Computed values

Formula & Space group & System & Method & Remark & Defect formation energy [eV] \\
\hline
WAl₅ & P-1 & neutral vacant tungsten site, 36-atom supercell, W-rich conditions & r2SCAN+SOC & doubtful: it includes the strain energy of another functional's geometry & 2.60 \\
Y₂NiAl₈ & P4/mmm & neutral vacant aluminum site (site 3 of 3), 33-atom supercell, referenced to the pure elements & PET-OMat-S (machine-learned potential) & - & 1.56 \\